DFT results

compound	symmetry	functional	theoretical lowest direct bandgap [eV]	theoretical energy gap including spin-orbit interaction [eV]
InSnVF6	P1	r2SCAN+U+rVV10	1.70	1.63